First-principles data

decomposition of surface-bound SiCl(CH3)2 to surface-bound Si(CH3)2 and chlorine adatom on Ru(0001); r2SCAN+rVV10//rev-vdW-DF2 (remark: the same calculation in rev-vdW-DF2 missed its lab check); forward barrier E_a,fwd, referenced to the adsorbed reactant 0.00 eV
ligand dissociation step on Rh(211) (SiH2OC(CF3)(CHC(CF3)(O))* → hfac* + SiH2*), hfac: hexafluoroacetylacetonate; optB88-vdW//rev-vdW-DF2 (remark: the same calculation in rev-vdW-DF2 missed its lab check; further bonds break past the saddle); forward barrier E_a,fwd, referenced to the adsorbed reactant 0.13 eV
the reaction cyclo[C(CHC)CCCHCHCH]* → cyclo[C(CC)CCCHCHCH]* + H* on Mo(321); RPBE//rev-vdW-DF2; forward barrier E_a,fwd, referenced to the adsorbed reactant 1.07 eV
reaction Ir(hfac)* → Ir* + hfac* on Ir(211), hfac: hexafluoroacetylacetonate; optB88-vdW//rev-vdW-DF2 (remark: the same calculation in rev-vdW-DF2 missed its lab check; the barrier may be too low, as DFT didn't follow the whole path); forward barrier E_a,fwd, referenced to the adsorbed reactant 0.63 eV